trigonal HgCuSe2 (P3m1, #156) by r2SCAN -> density of states within about 0.2 eV of the Fermi energy 0.585 states/eV per atom
hexagonal Fe3PbSb2 (P-6m2, #187) by HSE06 -> magnetic moment per atom 1.61 Bohr magnetons per atom
Sn2SSeTe2 (R3m) by LDA (remark: doubtful: it includes the strain energy of another functional's geometry) -> ΔEf -0.10 eV per atom
tetragonal MgZnSn2As4 (I-4, #82), fixed MgCdSn2As4 cell by HSE06 -> calculated smallest direct gap 0.609 eV
Rb2Li2ThO4 (C2/m) by PBEsol -> static dielectric constant ε0 13.7
monoclinic YO2 (C2/m, #12) by PET-OMAD-S (machine-learned potential) -> Tr(κL)/3 at 300 K 16.56 W/m·K, direction-averaged lattice contribution to the thermal conductivity at 300 K with every element isotopically pure 16.57 W/m·K
cubic W3Rh (Pm-3m, #221) by SevenNet-l3i5 (machine-learned potential) -> incompressibility 279 GPa
Mo3Ni2 (C2/m) by PBEsol -> lowest zone-center optical phonon frequency (negative if imaginary) 123.5 1/cm